Simulation summary

crystal  case  functional  remark  ΔE<sub>b</sub> for e⁻ capture (Marcus), initial charge state +1 [eV]
AlN (aluminum nitride)  native nitrogen interstitial, N↑ − N↓ equivalent to 2 μB at q = +1 and 1 μB at q = 0  HISS  other motions may carry the capture; such barriers missed their lab check, and real ones can be far lower  1.23